First-principles data

According to r²SCAN+rVV10, the reaction SbH3(g) → SbH2* + H* (dissociative adsorption) at neighbouring atoms of two dimers in one row (bare Ge and bare Ge) on clean Ge(001)-2x1 (2.56 nm² cell) has a length of the new Sb-Ge bond in the product of 2.65 Å and a length of the new H-Ge bond in the product of 1.54 Å.